Computed values

RPBE on rescaled r2SCAN geometries predicts that an additional Cl atom in a-Ta₅₀N₃₂O₁₈ (in one cell, at the highest saddle of the easiest endless path, with nearby atoms Ta 2.32, Ta 2.43, N 2.53, N 2.54, Ta 2.68, Ta 2.78 Å away, without zero-point energy) (remark: not checked against measurements; for H in metallic glasses such barriers are mostly above the measured ones; a learned potential made the glass) has a per-atom permeation barrier relative to gaseous Cl₂ of 2.90 eV.
r2SCAN on HSE06 geometries gives Te on As's site next to a vacancy of Ga in zinc-blende GaAs (F-43m) (charge -1, spin 1/2, about Cs symmetry, nucleus: As with 4 Ga at 2.45 to 2.47 Å, 4.05 Å from the atom with the most spin) (remark: sensitive to the k-mesh; the isotropic part lacks core polarization; in a test radical the isotropic part was over 25% off the all-electron value) an isotropic part of the ⁷⁵As hyperfine interaction of 20.7 MHz and a b(⁷⁵As) (anisotropic hf term, A∥ = a + 2b) of 15.0 MHz.